Calculated properties

We ran PBEsol on a film, in (101) orientation, of Ag2Mg3Rh (about 9 Å thick (on the ordered crystal's own axes), with Cd for the outermost Ag) (remark: doubtful) and found that its mean density of states in a window of roughly ±0.2 eV centred on E_F is 0.429 states/eV per atom. When a (101) slab of Cu4RhZn5 [P4/mmm] (5.8 Å film) is calculated with HSE06, the computed E_gap is 0.00 eV. When neutral Vac_{Al} (10-fold site) in Al8CaNi4 [C2/m] (26-atom cell, from the pure elements) is calculated with LDA (remark: doubtful: it includes the strain energy of another functional's geometry), the formation energy E_f is 2.35 eV. When neutral Va_{V} in CLaSi2V2 [P4/mmm] (24-atom cell) is calculated with HSEsol, the electron spin polarization in an energy window around E_F is -4.52 %, the total spin moment m_s of the cell is 5.387 Bohr magnetons and the largest atomic spin magnetic moment is 0.805 Bohr magnetons. We ran r2SCAN on Pd_{Cu} in AsCu3S4 [P-43m] (16.7% Pd) and found that its mean distance between the dopant and its 4 nearest neighbours is 2.346 angstrom and its change in cell volume per atom is 2.021 %. We ran v2-sregTM on Ta_{Nb} (15-fold site) in AlNb5Sn2 [C2/c] (1 in 20) (remark: doubtful: the cells may differ in a second way, such as a distortion that only some of them made, so their differences needn't come from the stated change) and found that its mean density of states in a window of roughly ±0.4 eV centred on E_F is 0.611 states/eV per atom. We ran PET-MAD-S 1.6 (machine-learned potential) on SnGeSi8 [Cm] and found that its incompressibility is 79 GPa. We ran r2SCAN on S_{O} in scheelite-type zirconium(IV) silicate (1 in 16) and found that its energy of substitution is 5.60 eV. We ran HSE06 on neutral Vac_{Zr} (next to 4 S and 2 Se) in a sheet of S2Se3TeZr3 (27-atom cell) and found that its computed widest band gap in the vicinity of the Fermi level is 1.494 eV and its computed energy gap between occupied and unoccupied states is 1.494 eV. We ran HSE06 on a (100) slab of InPd3Sn [C2/m] (4.9 Å film) and found that its computed E_gap is 0.00 eV. We ran r2SCAN+rVV10 on Be_{Si} (site 1 of 2) in β-iron disilicide (3.12% Be) (remark: doubtful: the moment doesn't fit the electron count, so bands are partly filled on this k-mesh) and found that its total spin moment m_s of the cell is 1.506 Bohr magnetons and its largest atomic spin magnetic moment is 1.227 Bohr magnetons. We ran MS-PBEl on Sb2SnSrZn [Cmc2_1] and found that its mean density of states in a window of roughly ±0.4 eV centred on E_F is 0.156 states/eV per atom. When Ir_{Co} in CoW [P6_3/mmc] (1 in 18) is calculated with LDA, the mean density of states in a window of roughly ±0.4 eV centred on E_F is 0.930 states/eV per atom. We ran r2SCAN on Au5Ag [P4/mmm] and found that its a-axis lattice constant is 2.926 angstrom and its cell parameter along the c axis is 12.26 angstrom. We ran HSE06 on a (100) slab of CaFHO [Pmn2_1] (8.8 Å film) and found that its γ_surf is 0.80 J/m². When Cl_{O} (1-fold site) in BaBrH5O3 [P4/nmm] (1 in 12) is calculated with HSE06+D3(BJ) (remark: doubtful: it includes the strain energy of another functional's geometry), the energy of substitution is 3.66 eV. We ran HSE06+D3(BJ) on neutral S_{Sn} in PtS8Sn3 [R-3m] (24-atom cell) and found that its computed widest band gap in the vicinity of the Fermi level is 1.361 eV and its computed energy gap between occupied and unoccupied states is 1.361 eV. When a neutral Mg vacancy (site 2 of 2) in Mg3La4 [Cmmm] (28-atom cell) is calculated with HSE12s, the mean density of states in a window of roughly ±0.4 eV centred on E_F is 1.211 states/eV per atom. We ran HSE06 on RuCuAl6 [P2/m] and found that its mean density of states in a window of roughly ±0.4 eV centred on E_F is 0.310 states/eV per atom. When the (101) surface of U2SbN2 [I4/mmm] (3.6 Å film) is calculated with HISS (remark: doubtful: it includes the strain energy of another functional's geometry), the γ_surf is 0.99 J/m². When the (010) surface of Cs2SrZn2Se4 [C2/m] (8.5 Å film) is calculated with r2SCAN, the γ_surf is 0.45 J/m². We ran HISS on CsHPtF6 [C2] and found that its computed widest band gap in the vicinity of the Fermi level is 5.846 eV and its computed energy gap between occupied and unoccupied states is 5.846 eV. When a (001) slab of AgCaSr [C2/m] (7.2 Å film) is calculated with MS-PBEl (remark: doubtful: it includes the strain energy of another functional's geometry), the γ_surf is 0.52 J/m². When C_{N} (site 2 of 8) in ordered In0.125Al0.875N [Pm] (1 in 16) is calculated with PBEsol, the energy of substitution is 4.59 eV. When NiO10PdRa2Sr4 [C2/m] is calculated with PBEsol, the mean nearest-neighbour (NN) distance of palladium for a coordination number of 6 is 2.023 angstrom and the mean nearest-neighbour (NN) distance of nickel for a coordination number of 6 is 1.935 angstrom. When Ge_{P} (site 2 of 6) in ordered W0.25Mo0.75P1.5As0.5 [Cm] (1 in 18) is calculated with r2SCAN, the a-axis lattice constant is 11.38 angstrom, the b is 3.197 angstrom, the cell parameter along the c axis is 10.16 angstrom, the mean distance between the dopant and its 5 nearest neighbours is 2.515 angstrom and the change in cell volume per atom is 0.615 %. We ran MACE-MPA-0 (machine-learned potential) on a (10-10) slab of AlNi5 [P-62m] (3.7 Å film) and found that its γ_surf is 2.42 J/m². We ran PET-MAD-S 1.6 (machine-learned potential) on neutral Nb_{Hf} (site 5 of 5) in C7Hf5NbTi [Cm] (42-atom cell, from the pure elements) and found that its formation energy E_f is 0.56 eV. When TaWMo2 [Imm2] is calculated with HSE06, the mean density of states in a window of roughly ±0.4 eV centred on E_F is 0.361 states/eV per atom. When neutral Cr_{La} in CrF6La [Fm-3m] (32-atom cell) is calculated with HSE03, the computed widest band gap in the vicinity of the Fermi level is 3.415 eV, the computed energy gap between occupied and unoccupied states is 3.415 eV, the total spin moment m_s of the cell is 15 Bohr magnetons and the largest atomic spin magnetic moment is 2.716 Bohr magnetons. We ran BLYP on the (001) surface of LaAgZn2 [Pnma] (15.3 Å film) and found that its workfunction is 1.81 eV. We ran vdW-DF2 on AlAs2Ga2P [Imm2] and found that its computed E_g^dir is 1.158 eV.